Calculated properties

α-Al2O3 (R-3c), vanadium (V, which isn't a vacancy) on Al's site, charge -1, spin 3/2, about C3 symmetry, nucleus: Al with 6 O at 1.84 to 2.01 Å, 2.78 Å from the atom with the most spin, mean of 3 alike by HSE06 (remark: the isotropic part lacks core polarization) → isotropic hyperfine parameter a for ²⁷Al 1.16 MHz, ²⁷Al anisotropic hyperfine constant b (A∥ = a + 2b) 0.84 MHz
Al1 N1, H interstitial next to a substitutional Be impurity at the Al site, charge -1, spin 1/2, about Cs symmetry, nucleus: Al with 4 N at 1.87 to 1.91 Å, 3.86 Å from the atom with the most spin, mean of 2 alike by r²SCAN on HSE06 geometries (remark: this charge is never the stable one; the isotropic part lacks core polarization) → isotropic hyperfine parameter a for ²⁷Al 48.5 MHz, ²⁷Al anisotropic hyperfine constant b (A∥ = a + 2b) 3.81 MHz